First-principles data

formula & space group & system & functional & remark & result \\
\hline
Sc₃P & Pnma & r2SCAN structure, axes c < a < b & DFT-PBEsol & - & specific Sharvin conductance, (111) plane 0.159 ×10¹⁵ S/m² \\
a free-standing (112) film of 6 cation layers cut from anatase (I41/amd) TiO2 & - & bare & HSE06 on r2SCAN+rVV10 geometries & this method missed its lab check; the k-mesh can miss a band edge & ionization energy from the bulk VBM averaged over both surfaces 8.95 eV \\